Formula, Space group, Theory, Result
PbBiO(AsO4), C2/m, DFT (r2SCAN), mean Bader basin volume (Pb) 20.9 Å³; mean Bader basin volume (Bi) 19.0 Å³; mean Bader basin volume (As) 7.7 Å³; mean Bader basin volume (O) 14.6 Å³
Rb3Cd2Cl7, I4/mmm, r2SCAN+rVV10, mean Bader basin volume (Rb) 29.0 Å³; mean Bader basin volume (Cd) 15.1 Å³; mean Bader basin volume (Cl) 32.4 Å³
CaSnSe3, R-3, r2SCAN+rVV10, mean Bader basin volume (Ca) 14.2 Å³; mean Bader basin volume (Sn) 17.1 Å³; mean Bader basin volume (Se) 35.2 Å³
SnSbSe4, C2/m, r2SCAN+rVV10, mean Bader basin volume (Sn) 16.8 Å³; mean Bader basin volume (Sb) 19.6 Å³; mean Bader basin volume (Se) 30.5 Å³
NiSbP, P213, DFT (r2SCAN), mean Bader basin volume (Ni) 12.1 Å³; mean Bader basin volume (Sb) 20.3 Å³; mean Bader basin volume (P) 17.8 Å³
Hf2ZrCu4Si4, Immm, DFT (r2SCAN), mean Bader basin volume (Hf) 13.5 Å³; mean Bader basin volume (Zr) 14.5 Å³; mean Bader basin volume (Cu) 13.0 Å³; mean Bader basin volume (Si) 16.8 Å³
PdRh2Te4, C2/m, DFT (r2SCAN), mean Bader basin volume (Pd) 17.9 Å³; mean Bader basin volume (Rh) 17.7 Å³; mean Bader basin volume (Te) 26.9 Å³
Mg3Ag7Zn2, I4/mmm, DFT (r2SCAN), mean Bader basin volume (Mg) 6.0 Å³; mean Bader basin volume (Ag) 21.8 Å³; mean Bader basin volume (Zn) 16.3 Å³